Compound, System, Theory, Remark, "Lowest resonant phonon-scattering frequency (sharp or broad, from the scattering phase shifts) [THz]"
zinc-blende carborundum, "lanthanum incorporated on the silicon sublattice (La_Si), charge state -1", r2SCAN + T-matrix, not checked against measurements; the defect's scattering is probably a little low; a charged defect's resonance can depend on the cell's size, 3.2